Computed values

## SiGe in Cm, S substituting for Ge (site 5 of 5), 1 in 15
GGA-PBEsol results
cell length a: 6.831 angstrom
b-axis length: 3.918 angstrom
lattice constant c: 16.10 angstrom
mean distance between the dopant and its 4 nearest neighbours: 2.436 angstrom
relative change in volume per atom: -0.399 %